{"compound": "4H-SiC", "system": "fluorine on the carbon site neighboring a carbon vacancy, 4H polytype, charge +3, on the C site with 4 Si at 1.89 Å and the C site with 4 Si at 1.88 to 1.90 Å, atom: C with 4 Si at 1.84 to 1.92 Å, 3.0 Å from the defect", "method": "r2SCAN meta-GGA", "remark": "the vacancy's electrons may be shared out unevenly", "ground-state Bader charge of C [e]": -2.73, "Bader charge difference Δq of C (defective minus pristine crystal) [e]": 0.00}
{"compound": "bare Co(0001)", "system": "O atom (bonded to O, and to Co of the surface) of intact adsorbed O2, coverage 1.19 per nm²", "method": "RPBE ΔSCF on r²SCAN+rVV10 geometries", "remark": "at best metastable, as a reacted form is lower", "O 1s core-level binding energy relative to EF (calibrated against one experimental peak) [eV]": 530.03}
{"compound": "deprotonation of aqueous [Fe(C2H3N3)(H2O)5]³⁺ to give [Fe(C2H3N3)(OH)(H2O)4]²⁺ and H⁺", "system": "ligand, in any protonation state: 1,2,4-triazole", "method": "r²SCAN-D4/SMD//B3LYP-D4 with 12 explicit outer waters", "remark": "the same calculation in ωB97M-V/SMD missed its lab check; the method's mean absolute error on like measurements is 2.6 log units", "acid ionization constant (pK_a) at 25 °C": 0.0}
{"compound": "otherwise H-covered GaN(0001), with one Mg atom in the nearest like top site that isn't bonded to the site", "system": "reaction NH3(g) + CH3* → NH2* + CH4(g) (exchange with a surface group; the molecule's H atom bonds to the surface group's C atom, and the rest of the molecule stays on the surface) at a surface Ga atom, H on three top atoms in four, a neighbouring Ga bears H, 1.05 nm² cell", "method": "r²SCAN+rVV10", "remark": "other bonds change too; the surface rearranged as it relaxed", "zero-point-energy correction to the energy barrier from the initial state of the path [eV]": -0.17, "zero-point energy correction to the transition-state energy relative to the separated reactants [eV]": -0.03, "ZPE shift of the initial-state adsorption energy (before reaction) [eV]": 0.12, "change in zero-point energy from the separated reactants to the separated products [eV]": 0.02}
{"compound": "In-Sb bond breaking by H2O in the water-solvated In(OH)2(H2O)-SbH2 cluster model of InSb", "system": "hydrolytic cleavage in neat water with 3 additional explicit waters", "method": "LC-ωPBE-D3(BJ)/SMD//B3LYP-D4", "remark": "this method missed its lab check; the metal has fewer neighbors than in many solids, so may react far more easily than its film; the metal may hold too few waters; ωB97M-V's barriers on metals are below measured ones", "activation free energy at 25 °C (largest rise from the reactants or any earlier minimum) [kJ/mol]": 109.6, "per-bond log10 TST rate (rate in s⁻¹) in water alone at T = 25 °C": -6.4}
{"compound": "adsorbed CHC on Rh(111) with preadsorbed CH3C at 4.0 per nm²", "system": "1.01 nm² of surface per periodic cell", "method": "r²SCAN+rVV10//rev-vdW-DF2", "remark": "the same calculation in rev-vdW-DF2 missed its lab check on clean surfaces; the slab's lower magnetic state isn't used", "ΔEf [CH4(g)/H2(g) reference] [eV]": 2.78, "E_ads − E_ads(clean surface), positive if weaker [eV]": 0.21}
{"compound": "a-InGaZnO (In:Ga:Zn = 5:1:3)", "system": "H atom (of a hydroxyl; nearest O at 1.026 and 1.54 Å; its O has Ga at 1.84 Å (which has 4 O), Zn at 2.14 Å (5 O), In at 2.28 Å (4 O)) at interstitial H (charge -1; as a hydroxyl; nearest metals Ga at 2.4 Å, Ga at 2.6 Å, Zn at 2.6 Å, In at 2.7 Å and In at 2.8 Å)", "method": "HSE06 on r²SCAN geometries", "remark": "such values missed their lab check, which had only other elements; a learned potential made the glass; it may ionize in a larger cell; metals trap two of the electrons, and in HSE06 such forms are almost never as stable as charge +1; includes a lasting rearrangement of the glass", "quadrupolar coupling C_Q(²H) [MHz]": 0.142, "quadrupolar asymmetry parameter ηQ": 0.08}
{"compound": "Mo(NH3)F2 adsorbate on the mixed molybdenum/nitrogen termination of beta-Mo2N(001)", "method": "rev-vdW-DF2", "remark": "this method missed its lab check", "ΔE_form (ref. Mo(s), HF(g), NH3(g), H2(g)) [eV]": -3.08}
{"compound": "a-SiO2 with a surface OH coverage of 4.1 per nm²", "system": "tetrakis(tert-butoxo)hafnium adsorbed on a full inhibitor layer of (dimethylamino)trimethylsilane (bound by SiMe3(NMe2) + H* → SiC3H9* + C2H7N; 2.8 per nm²), 1.45 nm² supercell, gas pressure 10 Pa", "method": "transition-state theory on rev-vdW-DF2//r²SCAN+rVV10", "remark": "not checked against measurements; one patch of a glass that a learned potential made; the slab has a lower form; with estimated vibrations", "log10 θeq of the intact molecule at 250 °C, neglecting reactions": -10.7}
{"compound": "Ir", "space_group": "Fm-3m", "system": "isolated 1.16 nm thick (100) slab, 6 atomic planes, ordered array of 6.7 H adatoms per nm² on the upper surface, at 300 K, current flow in the [011] direction", "method": "r2SCAN meta-GGA", "remark": "not checked against measurements", "ballistic conductance divided by width (Gb/W) [G₀/nm]": 20.8, "ballistic conductance per unit cross-sectional area [×10¹⁵ S/m²]": 1.39, "conductance per unit cross section relative to bulk in the ballistic limit": 0.694, "bulk-normalized conductivity (CRTA, same τ as bulk)": 0.508, "fraction of the adsorbate-free film's ballistic conductance along the same lattice direction": 0.821}
{"compound": "gas-phase ion-pair formation e⁻ + 1-C4H8 → C2H5⁺ + C2H3⁻ + e⁻", "system": "parent molecule: 1-butene", "method": "CCSD(T)//ωB97X-D3(BJ)", "remark": "not checked against measurements", "thermochemical reaction threshold ΔE(0 K) [eV]": 11.64}
{"compound": "an isolated pair of neutral Si and La atoms", "system": "lowest electronic state found, spin-unrestricted", "method": "scalar-relativistic r²SCAN", "number of unpaired electrons (nα − nβ) at r = 1.4 Å": 1, "number of unpaired electrons (nα − nβ) at r = 1.5 Å": 1, "number of unpaired electrons (nα − nβ) at r = 1.6 Å": 1, "number of unpaired electrons (nα − nβ) at r = 1.8 Å": 1, "number of unpaired electrons (nα − nβ) at r = 2 Å": 1, "number of unpaired electrons (nα − nβ) at r = 2.2 Å": 1}
{"compound": "amorphous phase of GeO2", "system": "reaction Ge-O + HF → Ge-F + H-O of one molecule with one Ge-O bond, for the bond with the lowest-energy transition state found", "method": "r²SCAN+rVV10", "remark": "barely checked against measurements; a learned potential made the glass; probably about 0.2 eV too low, to judge by coupled cluster on molecules; the attacked bond doesn't fully break", "transition-state energy above the molecule's lowest state beside the bond [eV]": 0.41}
{"compound": "amorphous InGaZnO4", "system": "O atom (bonded to 1 In, 1 Ga and 2 Zn; 3.45 Å from the defect) at an O vacancy (charge 0; the missing O was bonded to 1 In, 1 Ga and 2 Zn; nearest metals Zn at 1.5 Å, Ga at 2.0 Å, Zn at 2.3 Å, In at 2.9 Å and Ga at 3.3 Å)", "method": "LAK on r²SCAN geometries", "remark": "such values missed their lab check; a learned potential made the glass", "electric quadrupole coupling constant C_Q of the O-17 nucleus [MHz]": -1.19}
{"compound": "Si0.5Ge0.5(100)(2×1) at 1 ML H coverage (one H on each dimer atom)", "system": "reaction Si2H6 → SiH2(SiH3)* + H* (opening one of the surface's Si-Ge bonds), 1.22 nm² supercell, gas pressure 10 Pa", "method": "transition-state theory on HSE06-D3(BJ)//r²SCAN+rVV10", "remark": "r2SCAN+rVV10 missed its lab check on sticking probabilities; one random arrangement of the alloy; with estimated vibrations", "Arrhenius activation energy at 250 °C, relative to the adsorbed state [eV]": 2.06, "common logarithm of the forward reaction rate coefficient (per second, from the adsorbed state) at 250 °C": -7.0, "log10(k_−1/s⁻¹) for the reverse step at 250 °C": -7.2, "log10 of the reactive sticking probability at 250 °C": -18.3}
{"compound": "cation–anion codoped Pca2₁ ZrO2 (Al on 3.12% of cation sites, F on 1.56% of anion sites)", "system": "fully relaxed Zr31AlO63F supercell, one special quasi-random structure", "method": "r²SCAN+rVV10", "cell volume normalised by the number of cation sites [Å³]": 33.83, "mean anion polar displacement (fluorite reference) [Å]": 0.270}